At the DFT-PBEsol level, indium oxide (In6O) in R-3m shows a density of states within about 0.4 eV of the Fermi level of 0.396 states/eV per atom. According to GLLB-SC, Ga4B3P7 in Cm has a mean electron mass of 0.34 m_e. At the DFT-PBEsol level, manganese iron telluride (Mn2FeTe3) in R32 shows a density of states within about 0.4 eV of the Fermi level of 1.023 states/eV per atom, a spin polarisation near the Fermi level of -42.17 % and a largest spin moment on one atom of 3.576 μB. At the GFN1-xTB (tight binding) level, ordered Sn0.125Si0.875C in Pm (+1.5% [010]/[100] shear strain) shows a hole mass (harmonic mean over directions) of 1.132 m_e, an energy relative to the unstrained cell of 1.014 meV/atom and a shear stress of 1.881 GPa.